DFT results

gaseous GeF4(py)⁺, doublet, in loosely held pieces, cation of: tetrafluoro(pyridine)germanium
functional: ωB97X-D3(BJ)
d$_{min}$(Ge–F): 1.684 angstrom
r(Ge-N): 3.659 angstrom

gas-phase fragmentation of WFCl$_5$⁺ to F⁺ and neutral WCl$_5$
functional: ωB97M-V//ωB97X-D3(BJ)
remark: not checked against measurements
energy change on dissociation at 0 K: 10.73 eV

otherwise H-covered Si(001)-2×1, with its top two layers of Ge, reaction Cl* + H* → HCl(g) (recombinative desorption) at neighbouring atoms of two dimers in one row (Ge-Cl and Ge-H), in-plane supercell area 2.36 nm²
functional: r2SCAN+rVV10
remark: the saddle may be that of another motion
R(Cl-H) in the transition-state geometry, new bond: 1.29 angstrom
TS bond length of the Ge–H bond that is cleaved: 4.01 angstrom
TS bond length of the Ge–Cl bond that is cleaved: 2.83 angstrom
lower bound on ν$_{imag}$ at the transition state: 159 cm⁻¹

amorphous Al$_2$O$_3$ with 7.2 F atoms/nm², O atom (bonded to H and C; donating an H bond to F) of intact adsorbed HCOOH, coverage = 0.90/nm2
functional: PBEsol ΔSCF on r2SCAN+rVV10 geometries
remark: not checked against measurements; one small patch, and a learned potential made the glass; the surface is metastable, as it has a lower form; less sure, as electrons probably drifted into a level that the hole pulls down
O 1s binding energy shift relative to O bonded to H and C in gas-phase HCOOH: 0.53 eV